formula & space group & case & theory & ΔHf [eV per atom] \\
\hline
La3Th4Ga3 & P21/m & - & DFT-r2SCAN & -0.36 \\
Cu4CaO3 & Pmmm & - & DFT-r2SCAN & -1.11 \\
orthorhombic TiY2O5 & - & - & r2SCAN+rVV10 & -3.79 \\
CsGe & I4_1/acd & - & DFT-r2SCAN & -0.31 \\
Ti2Cu2O5 & C2 & - & DFT-r2SCAN & -2.33 \\
Ti5Ge & Cmcm & - & DFT-r2SCAN & -0.26 \\
Cr2PbBaO5 & P4/nmm & - & r2SCAN+U & -2.13 \\
Re2MnO6 & P-31m & - & DFT-r2SCAN & -1.77 \\
Li2NaB3C3 & Pnma & - & DFT-r2SCAN & -0.32 \\
ReHfBa2N5 & P4/nmm & - & DFT-r2SCAN & -1.00 \\
Li4OCl2 & I4/mmm & - & DFT-r2SCAN & -2.02 \\
SnAu2 & C2/m & spin-paired calculation & DFT-r2SCAN & -0.07 \\
InAl3As4 & P-43m & - & DFT-r2SCAN & -0.56 \\
CoFeMgSc3 & R3m & spin-paired calculation & DFT-r2SCAN & 0.17 \\
V3CrO6 & P1 & - & r2SCAN+U & -2.48 \\
Ga2Fe4O9 & C2/m & - & r2SCAN+U & -1.83 \\